DFT results

| Compound | System | Theory | Remark | Result |
|---|---|---|---|---|
| clean TiN(100) | reaction MoCl5 → MoCl4* + Cl* at a full inhibitor layer of benzoic acid (bound by PhCOOH → C7H5O2* + ½ H2; 5.6 per nm²), less one molecule per cell,, 1.78 nm² cell, gas at 10 Pa | transition-state theory on r2SCAN+rVV10 | not checked against measurements; each molecule is taken to wait as the bound ion; from a constrained structure, not a true saddle; the top may be a constrained point on the way into the layer; with estimated vibrations | log10(k_rev/s⁻¹) at 400 °C -9.6; log10 of the reaction probability at 400 °C -14.6 |
| W(110) (clean surface) | reaction HfCl4 → HfCl3* + Cl* at a full inhibitor layer of 1,2-ethanedithiol (bound by ethanedithiol → C2H5S2* + ½ H2; 3.4 per nm²), less one molecule per cell,, 1.48 nm² cell, gas at 10 Pa | transition-state theory on r2SCAN+rVV10 | not checked against measurements; an unconfirmed saddle; the product can fall back, so it assumes a further step that takes 1 s; with estimated vibrations | log₁₀ of the net reaction rate per surface site (s⁻¹) at 150 °C, side reactions ignored -4.4; log₁₀ of the net reaction rate per surface site (s⁻¹) at 250 °C, side reactions ignored -3.5; log₁₀ of the net reaction rate per surface site (s⁻¹) at 350 °C, side reactions ignored -2.8 |
| bare Cu(110) | MoO2Cl2 adsorbed on a full inhibitor layer of aniline (bound by aniline → C6H6N* + ½ H2; 3.7 per nm²), 1.08 nm² cell | r2SCAN+rVV10 | not checked against measurements; it binds more strongly between the inhibitors | adsorption energy of the intact molecule, negative when bound -0.77 eV |
| a-HfO₂ slab with 6.7 surface OH per nm² | H2O adsorbed on a full inhibitor layer of 1-octanethiol (bound by OctSH + OH* → C8H17S* + H2O; 4.2 per nm²), 1.19 nm² cell | transition-state theory on r2SCAN+rVV10 | this method missed its lab check on layers' densities and losses; one patch of a glass that a learned potential made | Arrhenius activation energy for molecular desorption (250 °C) 1.04 eV; log10 of the frequency factor for molecular desorption in s⁻¹ at 250 °C 16.7; log10[k_des,mol (s⁻¹)] at 150 °C 4.2; log10[k_des,mol (s⁻¹)] at 250 °C 6.6; log10[k_des,mol (s⁻¹)] at 350 °C 8.2; log10[k_des,mol (s⁻¹)] at 450 °C 9.4 |
| a-SiO₂ slab with 4.1 surface OH per nm² | MoCl5 adsorbed on a full inhibitor layer of benzoic acid (bound by PhCOOH + OH* → C7H5O2* + H2O; 3.4 per nm²), 1.45 nm² cell | transition-state theory on HSE06-D3(BJ)//r2SCAN+rVV10 | not checked against measurements; one patch of a glass that a learned potential made; the slab has a lower form; with estimated vibrations | Arrhenius activation energy for molecular desorption (400 °C) 0.69 eV; log10[k_des,mol (s⁻¹)] at 250 °C 9.8; log10[k_des,mol (s⁻¹)] at 400 °C 11.4; log10[k_des,mol (s⁻¹)] at 550 °C 12.3 |
| amorphous MoO3 with 4.1 OH per nm² (a model of molybdenum's native oxide) | HfCl4 adsorbed on a full inhibitor layer of pyridine (bound by pyridine → C5H4N* + H*; 2.0 per nm²), less one molecule per cell,, 1.46 nm² cell | HSE06-D3(BJ)//r2SCAN+rVV10 | not checked against measurements; a better pose may have been missed; one patch of a glass that a learned potential made | adsorption energy of the intact molecule, negative when bound -1.68 eV |
| Si(100)-(2×1), with one H on each dimer atom, carrying the product of Mo(MeCp)(CO)2(NO) → Mo(MeCp)(CO)(NO)* + CO | reaction MoH(MeCp)(CO)(NO)* + H2 → MoH2(CO)(NO)* + MeCpH, 1.18 nm² cell, gas at 10 Pa | transition-state theory on HSE06-D3(BJ)//r2SCAN+rVV10 | not checked against measurements; other bonds change too | kB T² d ln k_des/dT for the gaseous product at 250 °C 1.51 eV; 250 °C desorption rate constant of the gaseous product, as log10(k/s⁻¹) 3.5 |
| Ru(0001) (clean surface) | dicobalt hexacarbonyl tert-butylacetylene adsorbed on a full inhibitor layer of (dimethylamino)trimethylsilane (bound by SiMe3(NMe2) → SiC5H14N* + ½ H2; 1.9 per nm²), less one molecule per cell,, 1.57 nm² cell | transition-state theory on rev-vdW-DF2//r2SCAN+rVV10 | not checked against measurements; with estimated vibrations | Arrhenius activation energy for molecular desorption (250 °C) 6.84 eV; log10[k_des,mol (s⁻¹)] at 150 °C -58.8; log10[k_des,mol (s⁻¹)] at 250 °C -43.2; log10[k_des,mol (s⁻¹)] at 350 °C -32.7 |
| Si₀.₅Ge₀.₅(100):OH,H with OH on Si and H on Ge in each dimer, alternating sides along the row | reaction O-H* + MoO2Cl2 → O-MoO2Cl* + HCl, 1.22 nm² cell | optB88-vdW//r2SCAN+rVV10 | r2SCAN+rVV10 missed its lab check on barriers; one random arrangement of the alloy | transition-state energy relative to the separated reactants -0.30 eV |
| β-Si3N4(0001) with 6.0 OH and 6.0 NH per nm², carrying the product of O-H* + RuCp2 → O-Ru(C5H5)* + CpH | reaction Ru(C5H5)* + H2 → RuH(C5H5)* + H* (with that H on an atom that held the fragment), 1.50 nm² cell | r2SCAN+rVV10 | not checked against measurements; a higher saddle may lie on the way; an unconfirmed saddle; the slab has a lower form | barrier height measured from the adsorbed state 0.99 eV; transition-state energy relative to the separated reactants 0.42 eV |